DFT results

Calculations on Re_Zn in zinc-blende ZnS (6.25% Re-doped) with PBEsol yield a computed widest gap near the Fermi level of 1.393 eV and a computed gap between filled and empty levels of 0.000 eV. In the lab, undoped ZnS (sphalerite, F-43m) shows a band gap of 3.6 eV (at Γ).

Calculations on Ag_Sr in O3 Si1 Sr1 in Pm-3m, cubic (substitution level 1/8) with r2SCAN yield a computed widest gap near the Fermi level of 3.762 eV and a computed gap between filled and empty levels of 0.000 eV.

With HSE06, we obtain for V_Se[0] in a sheet of ordered W0.5Mo0.5S1.5Se0.5 (36 atoms per supercell) a computed widest gap near the Fermi level of 1.720 eV and a computed gap between filled and empty levels of 1.720 eV.

Calculations on Cd2 Mg1 S2 Se1 in Cm, monoclinic with HSE06 yield a computed widest gap near the Fermi level of 2.435 eV and a computed gap between filled and empty levels of 2.435 eV.